DFT results

With HSE06, we obtain for substitutional vanadium on the titanium site (site 3 of 3) in Ti3SiO8 (space group Pm) (site fraction 1/6) a unit-cell edge length a of 5.770 Å, a b lattice parameter of 3.680 Å, a lattice parameter c of 8.579 Å, an average bond length at the dopant site (5 nearest neighbors) of 1.852 Å and a ΔV/V (per-atom volumes) of -0.811 %.
With LDA, we obtain for Ti2ZrMoTe8 (space group P2/m) (remark: not the ground state) a mean density of states in a window of roughly ±0.4 eV centred on EF of 0.633 states/eV per atom and a maximum local spin moment of 0.000 μ_B.
Calculations on Sr3Mg2Au3Sn (space group Amm2) with HSE12s (remark: doubtful) yield a mean density of states in a window of roughly ±0.2 eV centred on EF of 0.511 states/eV per atom.
With r²SCAN, we obtain for a (100) thin film of CaPdAgSi2 (thickness of about 10 Å, with substitution of the outermost Ag by Cd) a work function Φ of 4.3 eV.
Calculations on the (10-10) surface of MgZr3 (space group R-3m) (9.1 Å film) with PBEsol yield an E_surf of 1.5 J/m².
With PBEsol, we obtain for substitutional iridium on the cobalt site (IrCo) in Co2Pt7 (space group Fmmm) (site fraction 1/6) a mean density of states in a window of roughly ±0.4 eV centred on EF of 1.167 states/eV per atom, a spin polarisation in the vicinity of the Fermi level of -29.09 %, a total spin magnetic moment of the cell of 17.17 μ_B and a maximum local spin moment of 2.103 μ_B.
Calculations on a neutral carbon interstitial (C_{i}) in Hf2Pt9Pd (space group P4/mmm) (supercell of 24 atoms) with LDA (remark: doubtful) yield a mean density of states in a window of roughly ±0.4 eV centred on EF of 0.554 states/eV per atom.
With optB88-vdW, we obtain for TiTaCo3Cu (space group R3m) a mean density of states in a window of roughly ±0.4 eV centred on EF of 1.339 states/eV per atom.